Simulation summary

## Sn$_{3}$In$_{5}$Au$_{4}$ (space group No. 42), neutral Au-site vacancy (VAu), 24-site supercell
LDA results
remark: doubtful
density of electronic states g(E) within roughly 0.4 eV on either side of the Fermi level: 0.370 states/eV per atom

## BaMg2Si2 (space group I4/mmm), (100) surface, 13.8 Å film
r2SCAN+SOC results
calculated band gap: 0.00 eV

## (10-10)-oriented GaIrV surface (space group No. 189), film thickness 6.2 Å
HSE06 results
magnetization M: 0.61 μ_B/atom

## Nb10Ga6C (space group P-31m), Ti substituting for Nb (site 1 of 3), 1 in 30
r2SCAN+D3(BJ)-ATM results
density of electronic states g(E) within roughly 0.4 eV on either side of the Fermi level: 0.535 states/eV per atom